{"formula": "transition state for the gas-phase ligand-exchange reaction HfHCl3 + SiH4 → HfH2Cl2 + SiH3Cl", "case": "singlet path", "xc": "ωB97X-D3(BJ)", "magnitude of the imaginary frequency [cm-1]": 214, "Hf-Si distance (additional bond between the two reactants) [Å]": 2.78, "Hf-Si Mayer bond order (additional bond between the two reactants)": 0.35, "Hf-H distance (additional bond between the two reactants) [Å]": 2.24, "Hf-H Mayer bond order (additional bond between the two reactants)": 0.18, "total Hirshfeld charge on the first reactant's atoms [e]": -0.06}